## 4H-SiC (space group P63mc), P on Si's site next to vanadium (V, which isn't a vacancy) on Si's site, 4H polytype, charge 0, spin 1, on the quasi-cubic site of Si and the quasi-cubic site of Si, about C1 symmetry, nucleus: Si with 4 C at 1.84 to 1.90 Å, 3.09 Å from the atom with the most spin
DD-PBE0 on HSE06 geometries results
integrated spin magnetization in the atom's Voronoi volume: 0.010 electrons

## HfO2 (space group Pca21, #29), yttrium–silicon complex (Y_{Hf}–Si_{Hf}), charge 0, spin 1/2, about C1 symmetry, nucleus: Hf with 7 O at 2.08 to 2.34 Å, 3.38 Å from the atom with the most spin
DD-PBE0 on HSE06 geometries results
remark: a lower, rearranged state exists; the electron may be partly the host's own
integrated spin magnetization in the atom's Voronoi volume: -0.003 electrons